compound & symmetry & theory & remark & result \\
\hline
C₂Cl₄S₂ & P2₁/c, #14 & r2SCAN+D3(BJ) & - & lowest optical phonon at the zone centre (negative if imaginary) 13.31 cm⁻¹ \\
Ru₃As₁₀P₂ & P1̄, #2 & HSE & - & density 6.777 g/cm³; mean distance to the nearest neighbour 2.372 Å; lattice constant a 4.970 Å; lattice constant b 7.567 Å; lattice constant c 7.954 Å; mean distance from P to its 4 nearest neighbours 2.374 Å \\
ZnNiPtTi & I4̄m2, #119 & vdW-DF-cx & without LO-TO splitting & highest zone-center phonon frequency 280 cm⁻¹ \\
CuAuV₂ & P4mm, #99 & SOGGA11 & - & calculated band gap 0.00 eV \\